Computed values

BiLa3Sc4O12 in P1 was studied in DFT-PBEsol, where its electron band mass equals 0.86 m_0. Within LMBJ, KRbH2 in R3m is found to have an electron band mass of 0.64 m_0. IrAgK2Cl6 in P-3m1 was studied in DFT (r2SCAN), where its electron band mass equals 1.21 m_0. Within DFT-PBEsol, Sc2CaO4 in Cmcm is found to have an electron band mass of 0.85 m_0. Within DFT-PBEsol, AlSb2O4Br in P4/mmm is found to have an electron band mass of 0.24 m_0. Within hybrid DFT (HSE06), Pb2Sn3HgSe6 in Cm (remark: doubtful) is found to have an electron band mass of 0.21 m_0. ScC3O6H3 in R3m was studied in HLE16, where its electron band mass equals 2.60 m_0. W2TiO8 in P-3m1 was studied in r2SCAN+rVV10, where its electron band mass equals 0.89 m_0. Within MS1, TiBi2CaO6 in R3 (remark: doubtful) is found to have an electron band mass of 1.58 m_0. K2SCl6 in Fm-3m was studied in DFT (r2SCAN), where its electron band mass equals 0.50 m_0. SnIn2Se5 in P1 was studied in v2-sregTM, where its electron band mass equals 0.22 m_0. Mg2Si2PAs3 in C2 was studied in r2SCAN+rVV10, where its electron band mass equals 0.34 m_0. Within rVV10, Ge4MgSSe4 in R3m is found to have an electron band mass of 0.24 m_0. Hg2Li2RbCsTe4 in Cmm2 was studied in DFT-PBEsol (remark: doubtful), where its electron band mass equals 0.41 m_0. Within optPBE-vdW, Sc4GaN5 in I-4 is found to have an electron band mass of 1.85 m_0. InAuCs2H6 in Cm was studied in DFT-PBEsol (remark: doubtful), where its electron band mass equals 0.71 m_0.